[transition-state theory on rev-vdW-DF2//r²SCAN+rVV10] clean Mo(110), MoCl5 adsorbed on a full inhibitor layer of methanethiol (bound by MeSH → CH3S* + ½ H2; 7.8 per nm²), 1.54 nm² slab cell, gas phase at 10 Pa (remark: not checked against measurements; each molecule is taken to wait as the bound ion; the adsorbed precursor is ionized, so this holds only at about one per cell; with estimated vibrations): log10 of the fractional coverage of physisorbed or chemisorbed intact molecules in equilibrium with the gas at 400 °C, not counting reactions = 0.0
[transition-state theory on optB88-vdW//r²SCAN+rVV10] non-crystalline SiO₂ with 4.1 surface OH groups per square nanometer, (cyclopentadienyl)trimethoxohafnium adsorbed on a full inhibitor layer of acetic acid (bound by AcOH + OH* → C2H3O2* + H2O; 3.4 per nm²), less one molecule per cell,, 1.45 nm² slab cell, gas phase at 10 Pa (remark: not checked against measurements; one patch of a glass that a learned potential made; the slab has a lower form; with estimated vibrations): log10 of the fractional coverage of physisorbed or chemisorbed intact molecules in equilibrium with the gas at 250 °C, not counting reactions = -5.9
[transition-state theory on rev-vdW-DF2//r²SCAN+rVV10] clean W(110), MoOF4 adsorbed on a full inhibitor layer of acetic acid (bound by AcOH → C2H3O2* + ½ H2; 7.4 per nm²), 1.48 nm² slab cell, gas phase at 10 Pa (remark: not checked against measurements; each molecule is taken to wait as the bound ion; the adsorbed precursor is ionized, so this holds only at about one per cell; with estimated vibrations): log10 of the fractional coverage of physisorbed or chemisorbed intact molecules in equilibrium with the gas at 400 °C, not counting reactions = -3.6
[transition-state theory on optB88-vdW//r²SCAN+rVV10] bare TiN(100), bis(tert-butylimido)bis(dimethylamido)molybdenum adsorbed on a full inhibitor layer of butylphosphonic acid (bound by BuPO3H2 → PC4H10O3* + ½ H2; 5.6 per nm²), 1.78 nm² cell, gas at 10 Pa (remark: not checked against measurements; its electronic state is in doubt; with estimated vibrations): log10 of the fractional coverage of physisorbed or chemisorbed intact molecules in equilibrium with the gas at 250 °C, not counting reactions = -8.8
[transition-state theory on ωB97M-V//r²SCAN+rVV10] amorphous Si3N4 with 4.3 NH2 and 4.3 NH per nm², (ethylcyclopentadienyl)(pyrrolyl)ruthenium adsorbed on a full inhibitor layer of acetylacetone (enol) (bound by Hacac + NH2* → C5H7O2* + NH3; 3.4 per nm²), 1.16 nm² cell, gas at 10 Pa (remark: not checked against measurements; one patch of a glass that a learned potential made; the slab has a lower form; with estimated vibrations): log10 of the fractional coverage of physisorbed or chemisorbed intact molecules in equilibrium with the gas at 250 °C, not counting reactions = -6.9
[transition-state theory on rev-vdW-DF2//r²SCAN+rVV10] wurtzite CoO(0001) with 5.7 bridging OH per nm² (a model of cobalt's native oxide), acetic acid adsorbed, 1.40 nm² cell, gas at 10 Pa (remark: not checked against measurements; this method nearly closes the oxide's gap): log10 of the fractional coverage of physisorbed or chemisorbed intact molecules in equilibrium with the gas at 250 °C, not counting reactions = -7.1
[transition-state theory on rev-vdW-DF2//r²SCAN+rVV10] amorphous Al2O3 with 7.2 OH per nm², methoxytrimethylsilane adsorbed, 1.11 nm² cell, gas at 10 Pa (remark: not checked against measurements; one patch of a glass that a learned potential made; the slab has a lower form): log10 of the fractional coverage of physisorbed or chemisorbed intact molecules in equilibrium with the gas at 250 °C, not counting reactions = -5.8
[transition-state theory on optB88-vdW//r²SCAN+rVV10] clean Cu(111), hexamethyldisilazane adsorbed, 0.88 nm² slab cell, gas phase at 10 Pa (remark: not checked against measurements; crowded by its periodic images): log10 of the fractional coverage of physisorbed or chemisorbed intact molecules in equilibrium with the gas at 250 °C, not counting reactions = -4.2
[transition-state theory on optB88-vdW//r²SCAN+rVV10] amorphous Si₂N₂O functionalized with NH₂ at 1.7/nm², OH at 3.4/nm² and NH at 3.4/nm², (cyclopentadienyl)tris(dimethylamido)hafnium adsorbed, 1.18 nm² slab cell, gas phase at 10 Pa (remark: not checked against measurements; one patch of a glass that a learned potential made; the slab has a lower form): log10 of the fractional coverage of physisorbed or chemisorbed intact molecules in equilibrium with the gas at 250 °C, not counting reactions = -5.3
[transition-state theory on r²SCAN+rVV10] silicon (100)-(2×1) surface in which every dimer carries one OH group and one hydrogen atom (OH always on the same side of the row), Mo(CO)6 adsorbed, 1.18 nm² slab cell, gas phase at 10 Pa (remark: not checked against measurements): log10 of the fractional coverage of physisorbed or chemisorbed intact molecules in equilibrium with the gas at 250 °C, not counting reactions = -9.1
[transition-state theory on HSE06-D3(BJ)//r²SCAN+rVV10] non-crystalline HfO₂ with 6.7 surface OH groups per square nanometer, dimethylbis(methylcyclopentadienyl)hafnium adsorbed on a full inhibitor layer of acetic acid (bound by AcOH + OH* → C2H3O2* + H2O; 6.7 per nm²), 1.19 nm² slab cell, gas phase at 10 Pa (remark: not checked against measurements; one patch of a glass that a learned potential made; with estimated vibrations): log10 of the fractional coverage of physisorbed or chemisorbed intact molecules in equilibrium with the gas at 250 °C, not counting reactions = -7.0
[transition-state theory on rev-vdW-DF2//r²SCAN+rVV10] clean Ru(0001), bis(ethylcyclopentadienyl)ruthenium adsorbed on a full inhibitor layer of 1,2,4-triazole (bound by triazole → C2H3N3*; 3.8 per nm²), less one molecule per cell,, 1.57 nm² slab cell, gas phase at 10 Pa (remark: not checked against measurements; with estimated vibrations): log10 of the fractional coverage of physisorbed or chemisorbed intact molecules in equilibrium with the gas at 250 °C, not counting reactions = -6.7
[transition-state theory on ωB97M-V//r²SCAN+rVV10] non-crystalline TiO₂ with 4.1 surface OH groups per square nanometer, tricarbonyl(trimethylenemethane)ruthenium adsorbed on a full inhibitor layer of acetic acid (bound by AcOH + OH* → C2H3O2* + H2O; 4.1 per nm²), 1.46 nm² slab cell, gas phase at 10 Pa (remark: not checked against measurements; one patch of a glass that a learned potential made; with estimated vibrations): log10 of the fractional coverage of physisorbed or chemisorbed intact molecules in equilibrium with the gas at 250 °C, not counting reactions = -6.3